MACE-MPA-0 (machine-learned potential) run on Ge6Se5Te in C2/m, +0.5% uniaxial deformation along [010] finished: volume = 24 Å³ per atom